Calculated properties

When a free-standing (101) film of 6 cation layers cut from anatase (I41/amd) TiO2 (2×1 cell, bare, doped with 2 Y for Ti and 1 O vacancy per 39 Å² cell, dopants in the second cation layer) is calculated with one-shot HSE06 on r2SCAN+rVV10 orbitals and geometries (remark: not checked against measurements), the solution energy (taking up bixbyite Y2O3 and giving off rutile TiO2) is 0.909 eV per Y. When a free-standing (-111) film of 6 cation layers cut from monoclinic (P21/c) Hf0.5Zr0.5O2 (Hf and Zr in alternate planes, with 2 H2O taken up on each face, doped with 2 Y for Hf and 1 O vacancy per 44 Å² cell, dopants in the outermost cation layer at the face with the higher vacuum level before doping) is calculated with PBEsol on r2SCAN+rVV10 geometries (remark: not checked against measurements), the dopant solution energy (bixbyite Y2O3 consumed, monoclinic HfO2 formed) is -0.157 eV per Y. We ran PBEsol on r2SCAN+rVV10 geometries on an unsupported (001) nanosheet comprising 6 cationic layers of antipolar Pbca-ZrO2 (indexed using lattice constants 10.1 × 5.3 × 5.1 Å, uncoated, 1 V_O and 2 Zr-site Y per lateral cell of 53 Å², dopants confined to the outermost cation plane) (remark: not checked against measurements; includes a lasting rearrangement of the host) and found that its dopant solution energy (bixbyite Y2O3 consumed, monoclinic ZrO2 formed) is -0.245 eV per Y and its change in the vacuum level difference across the slab relative to the undoped slab (surface closer to the dopants minus surface farther away) is -0.02 eV.